crystal; system; functional; remark; gain in integrated IR intensity per cell, taken as that of one line of matching height [km/mol]
amorphous SiO2 with a surface OH density of 4.1 nm⁻²; gain peak (mostly the O-H stretch of weakly hydrogen-bonded OH bonded to Hf and Si) in the infrared difference spectrum (after less before, reacting groups only, field normal to the surface, 20 cm-1 line width) of the step (O)2HfCl2* + H2O → (O)2HfCl(OH)* + HCl (earlier: HfCl4 binds at O-H and loses Cl as HCl, then the grafted group loses Cl as HCl to another O-H), 1.5 nm² supercell; r²SCAN+rVV10; "not checked against measurements; one small patch, and a learned potential made the glass; the product may have lower forms"; 7.5